DFT results

optB88-vdW gives Cu5AgSn2Sb2 in Pm (remark: doubtful: it includes the strain energy of another functional's geometry) a formation energy per atom of 0.2 eV per atom.
GAM gives trigonal Ta$_4$Sr$_5$O$_{15}$ in P$\bar{3}$m1 (remark: doubtful: it includes the strain energy of another functional's geometry) a formation energy per atom of -2.6 eV per atom.